First-principles data

Task: estimate the linear response in PBEsol result for RuCuBe2 intermetallic (Fm-3m, no. 225).
Answer: λ 0.20

Task: estimate the linear response in PBEsol result for the lutetium rhodium hydride LuRhH3 (Pm-3m, no. 221).
Answer: λ 0.72

Q: What does linear response in r2SCAN give for Nb6ZnTe (Pm-3)?
A: The λ is 1.01.

Task: estimate the linear response in r2SCAN result for Rh2GeAs (Pmn21).
Answer: λ 0.23

Q: What does linear response in PBEsol give for RuLaBN (P4/nmm, no. 129)?
A: The λ is 0.66.

Task: estimate the linear response in PBEsol result for the lanthanum rhodium hydride LaRhH3 (Pm-3m, no. 221).
Answer: λ 0.56

Task: estimate the linear response in PBEsol result for TiCuAuZn intermetallic (F-43m, no. 216).
Answer: λ 0.51

Task: estimate the linear response in PBEsol result for Re3Nb3Si2B (P-62m, no. 189).
Answer: λ 0.69

Q: What does linear response in r2SCAN give for TiCu2Zn intermetallic (Fm-3m, no. 225)?
A: The λ is 0.24.

Task: estimate the linear response in PBEsol result for the lithium copper phosphide LiCu2P2 (I4/mmm, no. 139).
Answer: λ 0.21

Task: estimate the linear response in PBEsol result for LuAgPb intermetallic (P6_3mc, no. 186).
Answer: λ 0.13

Task: estimate the linear response in PBEsol result for the zirconium beryllium boride ZrBeB (P6_3/mmc, no. 194).
Answer: λ 0.40

Task: estimate the linear response in PBEsol result for MgSn3SbTe3 (Pm-3m).
Answer: λ 0.39

Task: estimate the linear response in r2SCAN result for the lithium copper silicide Li5CuSi2 (P-4m2, no. 115).
Answer: λ 0.36

Q: What does linear response in PBEsol give for ScZn2 intermetallic (P6_3/mmc, no. 194)?
A: The λ is 0.50.

Task: estimate the linear response in PBEsol result for Ba2Au intermetallic (R-3m, no. 166).
Answer: λ 0.34

Q: What does linear response in r2SCAN give for ThAu2Pb intermetallic (Fm-3m, no. 225)?
A: The λ is 0.47.

Task: estimate the linear response in PBEsol result for Zr3NbGa2 (P-3m1).
Answer: λ 0.69

Q: What does linear response in PBEsol give for ThRhH6 (F-43m)?
A: The λ is 0.33.

Task: estimate the linear response in r2SCAN result for YNb4TcRu4 intermetallic (R-3m, no. 166).
Answer: λ 1.18

Q: What does linear response in PBEsol give for Ba2PtAu intermetallic (Amm2, no. 38)?
A: The λ is 0.30.

Q: What does linear response in PBEsol give for Sc2IrAu intermetallic (Fm-3m, no. 225)?
A: The λ is 0.41.

Q: What does linear response in PBEsol give for Nb6PtCd intermetallic (Pm-3, no. 200)?
A: The λ is 1.52.

Task: estimate the linear response in PBEsol result for ZrCu4Ag (F-43m).
Answer: λ 0.48

Q: What does linear response in r2SCAN give for the silver germanide Ag5Ge (R32, no. 155)?
A: The λ is 0.57.

Q: What does linear response in r2SCAN give for delta-yttrium(II) hydride (Fm-3m, no. 225)?
A: The λ is 0.30.

Q: What does linear response in PBEsol give for AuZnGe (F-43m)?
A: The λ is 0.59.

Task: estimate the linear response in r2SCAN result for the lithium palladium hydride Li2PdH3 (Immm, no. 71).
Answer: λ 0.80

Task: estimate the linear response in PBEsol result for NaInPb6 intermetallic (Fm-3m, no. 225).
Answer: λ 0.88

Q: What does linear response in r2SCAN give for AlMoB MAB phase?
A: The λ is 0.22.

Q: What does linear response in PBEsol give for InPo (Fm-3m)?
A: The λ is 0.68.

Task: estimate the linear response in r2SCAN result for Mg9AgSi5 (I-4).
Answer: λ 0.20